DFT results

formula & space group & functional & result \\
\hline
YbFeRhGe$_{2}$ & I$\bar{4}$m2, No. 119 & DFT-r2SCAN & size of the spin moment per iron atom with spin-orbit interaction included 2.70 Bohr magnetons \\
Cs3ThU3Se8 & R-3m & r2SCAN+rVV10 & size of the spin moment per uranium atom with spin-orbit interaction included 2.50 Bohr magnetons \\
FeTa$_{2}$F$_{12}$ & P$\bar{1}$, No. 2 & r2SCAN+U+rVV10 & size of the spin moment per iron atom with spin-orbit interaction included 3.46 Bohr magnetons; net spin magnetic moment including spin–orbit interaction 4.00 μB per formula unit \\
Cs2CrI4 & I4/mmm & r2SCAN+U+rVV10 & size of the spin moment per chromium atom with spin-orbit interaction included 3.84 Bohr magnetons; net spin magnetic moment including spin–orbit interaction 4.01 μB per formula unit \\
Ti$_{2}$CoIr$_{9}$ & P4/mmm, No. 123 & DFT-r2SCAN & size of the spin moment per cobalt atom with spin-orbit interaction included 2.13 Bohr magnetons \\
L21 Co$_{2}$FeSn & - & DFT-r2SCAN & size of the spin moment per cobalt atom with spin-orbit interaction included 1.55 Bohr magnetons; size of the spin moment per iron atom with spin-orbit interaction included 3.19 Bohr magnetons; net spin magnetic moment including spin–orbit interaction 6.00 μB per formula unit \\
KLiPuO$_{3}$ & P2$_{1}$/m, No. 11 & DFT-r2SCAN & size of the spin moment per plutonium atom with spin-orbit interaction included 3.33 Bohr magnetons; net spin magnetic moment including spin–orbit interaction 3.85 μB per formula unit \\
EuAl$_{2}$AmO$_{6}$ & Imm2, No. 44 & DFT-r2SCAN & size of the spin moment per europium atom with spin-orbit interaction included 6.15 Bohr magnetons; size of the spin moment per americium atom with spin-orbit interaction included 5.11 Bohr magnetons; net spin magnetic moment including spin–orbit interaction 11.81 μB per formula unit \\
CsPu$_{2}$Cl$_{6}$ & C2/m, No. 12 & r2SCAN+U & size of the spin moment per plutonium atom with spin-orbit interaction included 4.96 Bohr magnetons; net spin magnetic moment including spin–orbit interaction 10.72 μB per formula unit \\
Zr$_{6}$FeTe$_{2}$ & P$\bar{6}$2m, No. 189 & DFT-r2SCAN & size of the spin moment per iron atom with spin-orbit interaction included 1.83 Bohr magnetons; net spin magnetic moment including spin–orbit interaction 1.71 μB per formula unit \\
Mo$_{2}$CoPt & Pmmm, No. 47 & DFT-r2SCAN & size of the spin moment per cobalt atom with spin-orbit interaction included 1.58 Bohr magnetons \\
Gd$_{2}$CI & P6$_{3}$/mmc, No. 194 & DFT-r2SCAN & size of the spin moment per gadolinium atom with spin-orbit interaction included 7.03 Bohr magnetons; size of the spin moment per carbon atom with spin-orbit interaction included 0.23 Bohr magnetons; net spin magnetic moment including spin–orbit interaction 14.75 μB per formula unit \\
Cs3EuSb2O6 & P-3m1 & DFT-r2SCAN & size of the spin moment per europium atom with spin-orbit interaction included 6.00 Bohr magnetons; net spin magnetic moment including spin–orbit interaction 5.98 μB per formula unit \\
Fr$_{2}$Np$_{2}$O$_{7}$ & C2/m, No. 12 & r2SCAN+U & size of the spin moment per neptunium atom with spin-orbit interaction included 0.80 Bohr magnetons \\
Pa$_{2}$PuS$_{3}$ & C2/m, No. 12 & DFT-r2SCAN & size of the spin moment per protactinium atom with spin-orbit interaction included 0.51 Bohr magnetons; size of the spin moment per plutonium atom with spin-orbit interaction included 4.61 Bohr magnetons \\
Co$_{4}$NiPt$_{4}$ & I4/mmm, No. 139 & DFT-r2SCAN & size of the spin moment per cobalt atom with spin-orbit interaction included 2.13 Bohr magnetons; size of the spin moment per nickel atom with spin-orbit interaction included 0.87 Bohr magnetons; size of the spin moment per platinum atom with spin-orbit interaction included 0.37 Bohr magnetons; net spin magnetic moment including spin–orbit interaction 10.23 μB per formula unit \\
CePdPb & P$\bar{6}$2m, No. 189 & DFT-r2SCAN & size of the spin moment per cerium atom with spin-orbit interaction included 1.01 Bohr magnetons; net spin magnetic moment including spin–orbit interaction 1.07 μB per formula unit \\
CaLaFeWO6 & P1 & r2SCAN+U & size of the spin moment per iron atom with spin-orbit interaction included 3.41 Bohr magnetons; size of the spin moment per tungsten atom with spin-orbit interaction included 0.38 Bohr magnetons \\
Cs2Ni2PuS4 & C2/m & DFT-r2SCAN & size of the spin moment per nickel atom with spin-orbit interaction included 1.07 Bohr magnetons; size of the spin moment per plutonium atom with spin-orbit interaction included 4.34 Bohr magnetons; size of the spin moment per sulfur atom with spin-orbit interaction included 0.13 Bohr magnetons; net spin magnetic moment including spin–orbit interaction 1.86 μB per formula unit \\
MnHf$_{3}$Se$_{8}$ & R$\bar{3}$m, No. 166 & r2SCAN+rVV10 & size of the spin moment per manganese atom with spin-orbit interaction included 3.43 Bohr magnetons; net spin magnetic moment including spin–orbit interaction 3.16 μB per formula unit \\
Mn2PuO6 & Pnnm & r2SCAN+U & size of the spin moment per manganese atom with spin-orbit interaction included 3.38 Bohr magnetons; size of the spin moment per plutonium atom with spin-orbit interaction included 1.87 Bohr magnetons; net spin magnetic moment including spin–orbit interaction 9.89 μB per formula unit \\
Mg$_{2}$MnIr$_{5}$B$_{2}$ & P4/mbm, No. 127 & DFT-r2SCAN & size of the spin moment per manganese atom with spin-orbit interaction included 3.41 Bohr magnetons \\
NaPuSn2Cl8 & P-1 & r2SCAN+U & size of the spin moment per plutonium atom with spin-orbit interaction included 4.57 Bohr magnetons; net spin magnetic moment including spin–orbit interaction 4.86 μB per formula unit \\
BaCo$_{2}$Sn$_{2}$O$_{7}$ & C2/m, No. 12 & r2SCAN+U & size of the spin moment per cobalt atom with spin-orbit interaction included 2.59 Bohr magnetons \\